Calculated properties

With r²SCAN, we obtain for Mn3Ir25 (space group R3) an atomic volume of 14.1 Å³/atom. Calculations on Y4InN5 (space group R-3m) with r²SCAN yield a G-modulus of 108 GPa and a Young's modulus (Y) of 268 GPa. With r²SCAN, we obtain for rhombohedral MnGeTe$_{3}$ (space group R$\bar{3}$) a ΔE$_{f}$ of -0.27 eV atom⁻¹. Calculations on LiZn2ScS4 (space group P3m1) with HSE yield a calculated bandgap energy of 2.65 eV.